Computed values

CCSD(T)//ωB97X-D3(BJ) predicts that the gas-phase dissociative electron attachment e⁻ + PhCF3 → C7H4F3 (SMILES FC(F)(F)c1[c]cccc1) + H⁻ (parent molecule: trifluoromethylbenzene) (remark: not checked against measurements) has a 0 K thermochemical limit for the reaction of 4.14 eV.

r2SCAN meta-GGA predicts that an added boron atom in amorphous Ti35Al15N50 (averaged over the simulated samples) (remark: not checked against measurements; the glass itself settled at a site, which makes this unsure; the glass itself settled at a saddle, which makes this unsure; a most stable site has a host atom moved to another place, and a lower one may have been missed; a site's energy may be too low, if the glass itself settled; a cell of the glass isn't fully settled; the settled glass's own saddles weren't calculated, which makes the barrier unsure; a learned potential made the glass) has a zero-point vibrational correction to Ea for diffusion of -0.03 eV.

r2SCAN meta-GGA gives the recoil ejection of WH from the surface of initially bare W(110), then modified (added H: 21.2 per nm²) (kick along the outward normal to the group WH as a whole with ligands that it shared with its neighbours, which has 10 W-W, 3 W-H and 1 H-W bonds to the surface and whose W lies 1.21 Å below the highest atom, 0.85 nm² cell at 0 K) a mean length of its W-W bonds to the surface before the kick of 2.94 Å, an average W-H bond length to the surface before the kick of 1.92 Å, a H–W distance (bond to the surface, before recoil) of 1.86 Å, a W-H bond distance internal to the group, pre-kick of 1.92 Å, a total Bader charge of the group before recoil of 0.23 e and an initial Bader charge of the W recoil atom of 0.56 e.

r2SCAN+rVV10 gives CF2 adsorbed on bare amorphous Al2O3 (coverage 0.90 per nm², intact) (remark: one small patch, and a learned potential made the glass; at best metastable, as a reacted form is lower in r2SCAN+rVV10) a surface preparation energy (distortion to the adsorption geometry) of 0.88 eV, an adsorbate contribution to the deformation energy of 0.10 eV, an interaction energy of the deformed adsorbate and surface of -2.68 eV, an E_ads,nl (nonlocal dispersion part of the adsorption energy) of -0.12 eV, a ZPE change on adsorption of 0.10 eV and a top harmonic vibrational wavenumber of the adsorbate of 1211 cm-1.

HSE06+D3(BJ)//r2SCAN+rVV10 gives a single Au adatom on monolayer MoS2 under 3% of biaxial tension (remark: the same calculation in r2SCAN+rVV10 missed its lab check on metal adatoms) an adatom adsorption energy E_ads (gas-phase atom as zero, negative if bound) of -0.955 eV.

DFT (PBEsol) predicts that randomly placed P atoms on Al sites in RuAl (ruthenium aluminide) in Pm-3m (c = 6.1/100 per lattice site, or 12% relative to Al sites only) has an atomic RMSD from ideal lattice sites of 0.08 Å and an ε₁,max over all cells, relative to the perfect crystal at equal volume, ±2 points of 0.2 %.

HISS gives an O vacancy near the interface of amorphous La2O3 on amorphous HfO2 (0.5 Å into the amorphous HfO2 from interface 1) (remark: one site in one model; a lower structure may be missing; the same calculation in HSE06 missed its lab check) a (+2/+1) charge transition level above the a-La2O3 VBM of 4.07 eV.

harmonic transition-state theory on optB88-vdW//rev-vdW-DF2 gives the reaction AlH(N(CH3)3)* → AlH* + N(CH3)3* on Al-terminated D023-ZrAl3(110) (remark: the same calculation in rev-vdW-DF2 missed its lab check on barriers) a base-10 logarithm of the forward reaction rate constant in s⁻¹ at 200 °C of 7.2, a base-10 logarithm of the forward reaction rate constant in s⁻¹ at 300 °C of 8.3, a base-10 logarithm of the forward reaction rate constant in s⁻¹ at 400 °C of 9.1 and a lg(k_rev/s⁻¹) at 300 °C, site-normalised, unit coverages of 7.1.

r2SCAN meta-GGA gives the O atom (of those within 4 Å) whose 1s level changes most at an O vacancy holding one H (charge +1) in a-InGaO (In:Ga = 3:1) (remark: such values missed their lab check; a learned potential made the glass; some sites aren't minima in HSE06; some sites include a lasting rearrangement of the glass) an average magnitude of C_Q = e²qQ/h for ¹⁷O across 24 sites of 3.37 MHz, a smallest magnitude of C_Q = e²qQ/h for ¹⁷O among 24 sites of 0.93 MHz, a 24-site maximum of the magnitude of C_Q = eQV_zz/h for O-17 of 6.83 MHz, a standard deviation (1σ) of the magnitude of the ¹⁷O quadrupolar coupling constant C_Q over 24 sites of 1.62 MHz, an unsigned ¹⁷O QCC (C_Q), avg. of the 4 O(2 In, 1 Ga) sites of 4.74 MHz and a mean ¹⁷O abs(C_Q), 4 sites bonded to 3 In of 5.15 MHz.

B3LYP-D4/C-PCM predicts that the aqueous cleavage of the Si-O bond of Si(CH3)2(OH)-OH (a cluster model of a low-k organosilicate) by acid hydrolysis with H3O⁺ (3 further explicit waters, etchant at 1 mol/L, associative path) (remark: this method missed its lab check; probably too high, as the hydronium must stay beside the bond) has a Gibbs free energy increase at 25 °C between the two points that define the ωB97M-V barrier of 85.9 kJ/mol.

r2SCAN+rVV10 predicts that the ligand transfer F* + HI → I* + HF, which hands I to a top In atom (originally bonded to 6 F) on (01-12)-oriented InF3 surface (A = 1.17 nm² per surface cell) (remark: not checked against measurements) has an energy of the most strongly bound state found relative to the separated reactants of -1.79 eV and a reaction energy from the most strongly bound state found to the separated products of 1.20 eV.

r2SCAN meta-GGA gives an O vacancy with added F near the interface of SiO2 on the polar faces of 4H-SiC (2.6 Å into the amorphous SiO2 from interface 1, the Si face, (0001), of 4H-SiC against SiO2) (remark: one site in one model; the passivant doesn't stay bonded at the defect; a nearby site is lower; a lower state of another sort isn't counted; not checked against measurements) a binding energy (positive if bound) relative to interstitial F 3.2 Å into the amorphous SiO2 (Fermi level at mid-gap of 4H-SiC) of 2.75 eV.

r2SCAN+rVV10 gives wurtzite AlN with Zn on 8.33% of the cation sites and Zr on 8.33% of the cation sites ((0001) film at 0% biaxial strain, one quasi-random Al40Zn4Zr4N48 cell, uniform polarization reversal through the layered hexagonal structure) (remark: this method missed its lab check; real films switch at far lower fields) an Ec,int from the path's maximum slope, forward direction of 30.8 MV/cm and an intrinsic coercive field for backward switching, from the steepest slope of the energy path of 31.0 MV/cm.

ωB97M-V/SMD//B3LYP-D4 with no outer waters predicts that the aqueous conversion of [Cd(C2H4NO2)2(H2O)2] (distorted octahedral, singlet, ligand bound by 2 amine N and 2 carboxyl O) to [Cd(C2H4NO2)2(H2O)] (trigonal bipyramidal, singlet, ligand bound by 2 amine N and 2 carboxyl O) (balanced by liquid water; ligand, in any protonation state: glycinate) (remark: not checked against measurements) has a standard ΔG at 25 °C of 3.5 kJ/mol.

HISS gives Ga on Hf's site near the interface of amorphous HfO2 on amorphous InGa3Zn2O8 (2.6 Å into the amorphous HfO2 from interface 2, at a site bonded to 6 O) (remark: one site in one model; shallow levels aren't counted) a stable charge state across the a-InGa3Zn2O8 band gap of -1 e.

DFT (PBEsol) gives the band of the antisymmetric C-H stretch of CH3 bonded to N (4 modes per cell) at the reacting site after the step SiMe3(NMe2) → SiMe3* + NMe2* on clean Cu(110) surface (A_cell = 1.1 nm²) (remark: such values missed their lab check in r2SCAN+rVV10; the product may have lower forms) a mean harmonic wavenumber weighted by IR intensity of 2924 cm-1.

r2SCAN meta-GGA predicts that an iron dopant on a silicon site in CoSi2 (cobalt disilicide) in Fm-3m (remark: not checked against measurements) has a solution energy of Fe relative to bulk Fe and bulk Si of 1.01 eV.

r2SCAN meta-GGA gives an added Os atom in RhSi (rhodium silicide) in Pnma (in a Rh site, the original Rh pushed off it) a Bader charge on Os of -1.09 e, a local magnetic moment on Os of 0 μB, a relaxation volume of 20.5 Å³, a closest Os-Si contact of 2.40 Å and a closest Os-Rh contact of 2.62 Å.

rev-vdW-DF2 gives the band of the bend of SiH bonded to two Ge and Si (2 modes per cell) at the reacting site after the step GeH4(g) → GeH3* + H* (at the two atoms of one dimer (bare Si and bare Si)) on clean Si0.25Ge0.75(001)-2×1 (A_cell = 2.5 nm²) (remark: not checked against measurements; the product may have lower forms) an IR band intensity per simulation cell (electric field along the surface normal) of 0.3 km/mol.

r2SCAN on HSE06 geometries gives Al on Si's site next to Al on Si's site in HfSiO4 in I41/amd (charge -1, spin 1/2, about Cs symmetry, nucleus: Hf with 8 O at 2.09 to 2.33 Å, 2.33 Å from the atom with the most spin) (remark: this charge is never the stable one) a Voronoi spin population of the atom of -0.009 electrons.

harmonic transition-state theory on optB88-vdW//rev-vdW-DF2 predicts that the reaction AlH3(N(CH3)3)* → AlH2(N(CH3)3)* + H* on Al-terminated Al3Ta(110) precovered with 8.6 CH3O per nm² (lateral cell area: 1.4 nm²) (remark: the same calculation in rev-vdW-DF2 missed its lab check on clean surfaces' barriers; an adsorbed state may be short-lived; it may split as it lands; the layer has a lower arrangement that the search missed; the surface itself rearranges; the layer rearranges into a higher form than its reference, and a lower one may exist; only an estimate, as no saddle converged; may be too fast, as any rise to the separated fragments isn't counted) has a base-10 logarithm of the forward reaction rate constant in s⁻¹ at 200 °C of 5.1, a base-10 logarithm of the forward reaction rate constant in s⁻¹ at 300 °C of 6.0 and a base-10 logarithm of the forward reaction rate constant in s⁻¹ at 400 °C of 6.5.

PBEsol on r2SCAN+rVV10 geometries predicts that a short-circuited TiN(111)/Hf0.5Zr0.5O2(001)/TiN(111) capacitor with a polar Pca2_1 film and Ti-terminated electrodes (8 cation planes thick, ordered alloy, rock-salt TiN strained to fit the film, abrupt single-domain model, polarization counted from cubic fluorite, with 1/2 O removed and 1/2 N added for each outermost cation at its top interface, polarized away from the top interface) (remark: not checked against measurements; the film became distorted at an interface; the reference film became distorted at an interface) has a change in electron barrier height at the top interface relative to the stoichiometric interface of 0.18 eV.

r2SCAN+rVV10 gives a single Ca adatom on suspended single-layer 1H-MoS2 in which one vertical S pair is replaced by O (at the site where it adsorbs) a Bader charge on the Ca atom of 1.58 e, a shortest calcium–oxygen distance of 2.09 Å, a shortest calcium–sulfur distance of 2.69 Å and a shortest calcium–molybdenum distance of 3.35 Å.

r2SCAN+rVV10 gives a surface C atom (bonded to 3 H, and to C of the adsorbate; 1.2 Å above the adsorbate-free surface's top heavy atom) beside reacted benzaldehyde (turned into C8H9O (with CH3 from the slab, on Si)) on amorphous SiO2 slab with 2.1 –OSiMe3/nm² and 2.1 OH/nm² on its surface (areal coverage of 0.69 per square nanometer) (remark: one small patch, and a learned potential made the glass; the surface is metastable, as it has a lower form; other products may be lower) a C-H bond distance of 1.09 Å and a C–C(adsorbate) bond length of 1.52 Å.

RPBE//rev-vdW-DF2 predicts that Ni(CH2CHCH2)2 on Ni/Si-terminated NiSi(111) with 5.2 preadsorbed I atoms/nm² (lateral cell area: 1.16 nm²) (remark: a rough estimate, and no saddle) has an E_pen through the adlayer (relative to the gas phase) of 2.31 eV.

r2SCAN+rVV10 predicts that iPrOH adsorbed on a free monolayer of WS2 (coverage 0.72 per nm², intact) has a shortest nonbonded H···S distance between adsorbate H and surface S of 2.83 Å.

r2SCAN with HSE06 band edges predicts that interstitial Ta in ScAl7N8 in Cm (an ordered alloy) (remark: a lower state may be missing; a charge may not be stable; a further charge may be stable) has a minimum stable charge state of -2 e.

r2SCAN with half a core hole predicts that an O atom (of a hydroxyl; neighbours In at 2.20 Å (which has 6 O), In at 2.22 Å (6 O); H at 0.974 Å; 0.97 Å from the defect) at interstitial H (charge +1; as a hydroxyl; nearest metals Ga at 2.6 Å, In at 2.7 Å, In at 2.7 Å, Zn at 3.2 Å and Ga at 3.2 Å) in amorphous In-Ga-Zn-O (In:Ga:Zn = 2:3:1) (remark: such values missed their lab check; a learned potential made the glass; includes a lasting rearrangement of the glass) has an O K-edge XAS onset shift vs. the same atom in the defect-free structure of 1.61 eV and a shift in the center of gravity of the O K-edge absorption relative to the same atom without the defect of 1.22 eV.

DFT (PBEsol) gives Bi_4 cluster adsorbed on Al(111) (lowest-energy isomer identified, without surface reaction) (remark: the same calculation in r2SCAN+rVV10 missed its lab check) an Eb = [n E_adatom/slab − E_cluster/slab − (n − 1) E_slab]/n of -0.10 eV, an energy cost of splitting off one atom as an isolated adatom of -0.12 eV, a binding energy per atom relative to free atoms (positive = bound) of 3.14 eV and an energy cost of dividing into two surface-bound clusters with 2 and 2 atoms of -0.11 eV.

r2SCAN meta-GGA predicts that a Ga atom (with a share of the trapped electrons; neighbours O at 1.85, 1.96 and 1.98 Å; nearest metal In at 2.73 Å; 2.54 Å from the defect) at interstitial H (charge -1; as a hydroxyl; nearest metals Ga at 2.4 Å, Ga at 2.5 Å, Ga at 2.5 Å, In at 2.9 Å and Ga at 3.2 Å) in a-InGaO (In:Ga = 1:2) (remark: such values missed their lab check; a learned potential made the glass; metals trap two of the electrons, and in HSE06 such forms are almost never as stable as charge +1) has a ⁷¹Ga NMR quadrupolar coupling parameter C_Q of 23.5 MHz and an asymmetry parameter η of the electric field gradient tensor of 0.49.

r2SCAN+rVV10 gives the reaction F(g) → F(surface) on Rh(100) surface carrying 7.0 adsorbed fluorine atoms per nm², with no termination before adsorption (A = 1.15 nm² per surface cell) (remark: this method missed its lab check; its electronic state is in doubt) a mean energy of reaction for building up this coverage from zero of -3.97 eV.

r2SCAN+rVV10 gives the band of the antisymmetric Mo-Cl stretch of Cl bonded to Mo (mixed with the motion of the slab's own bonds; 2 modes per cell) at the reacting site after the step Si-H* + MoOCl4 → Si-MoOCl3* + HCl on H-passivated Si(100)-2×1 surface made up of H–Si–Si–H dimers (A_cell = 1.2 nm²) (remark: the product may have lower forms) an average interatomic distance in the bonds that stretch of 2.310 Å and a longitudinal interatomic force constant (Cartesian IFC) of the bond of 9.6 eV/Å².